{"compound": "Pb2SnSSe2", "space_group": "Imm2", "system": "(100) surface, 8.5 Å film", "method": "r2SCAN", "specific surface energy [J/m^2]": 0.2}
{"compound": "copper chromium disulfide (CuCrS₂)", "space_group": "R3m", "system": "(112̄0) surface plane, thickness t = 5.2 Å", "method": "PBEsol", "maximum atom-resolved spin moment [μB]": 3.006}
{"compound": "BaYAuTe3", "space_group": "Cmcm", "method": "r2SCAN", "threshold energy for strong absorption (10 per micrometer) [eV]": 2.440, "optical reflectivity at a wavelength of 589 nm [%]": 32.20, "index of refraction at 589 nm": 3.607, "extinction coefficient at 589 nm": 0.240, "index of refraction at 193 nm": 1.727, "extinction coefficient at 193 nm": 1.815}
{"compound": "LaRuIn₄", "space_group": "Pmma", "method": "PET-OMat-S (machine-learned potential)", "polycrystalline shear modulus in the Voigt-Reuss-Hill approximation [GPa]": 33.25, "Young's modulus (Voigt–Reuss–Hill average) [GPa]": 86.07, "Poisson's ratio (Voigt–Reuss–Hill average)": 0.294, "longitudinal wave velocity of the polycrystalline aggregate [km s⁻¹]": 3.767, "isotropic aggregate VS [km s⁻¹]": 2.034, "Debye temperature (elastic) [K]": 234.1}
{"compound": "Cd₂Zn₂S₃Se", "space_group": "R3m", "system": "Sb_Cd center (site 1 of 2), substituted fraction x = 1/8", "method": "LDA", "remark": "doubtful: it includes the strain energy of another functional's geometry", "ΔE_sub [eV]": 2.8}
{"compound": "CeIrSb", "space_group": "Pnma", "system": "(010) surface, 6.8 Å film", "method": "MS-B86bl", "remark": "doubtful: it includes the strain energy of another functional's geometry", "specific surface energy [J/m^2]": 1.2}
{"compound": "MgCd₃S₂Se₂", "space_group": "R3m", "system": "(112̄0) surface plane, thickness t = 8.4 Å", "method": "HSE03", "calculated band gap [eV]": 2.5}
{"compound": "TiV2WN2", "space_group": "Imm2", "system": "(100) surface, 7.9 Å film", "method": "SCAN+rVV10", "calculated band gap [eV]": 0.0}
{"compound": "CrMn2Ni", "space_group": "P4/mmm", "system": "(110) surface, 6.1 Å film", "method": "optB88-vdW", "remark": "doubtful", "magnetic moment [μ_B/atom]": 1.0}
{"compound": "Pt₈Sn", "space_group": "I4/mmm", "system": "(001) surface plane, thickness t = 5.9 Å", "method": "HSE06", "calculated band gap [eV]": 0.0}
{"compound": "PbSn₂Te₃", "space_group": "Immm", "system": "Vac_Te⁰ center (site 1 of 2), vs. pure elements, 30 atoms/cell", "method": "rMS-RPBEl", "remark": "doubtful: it includes the strain energy of another functional's geometry", "formation energy E_f [eV]": 1.8}
{"compound": "V₃SiC", "space_group": "Cmcm", "system": "P_C center, substituted fraction x = 1/6", "method": "HSE06", "mean density of states in a window of roughly ±0.4 eV centred on EF [states/eV per atom]": 0.433}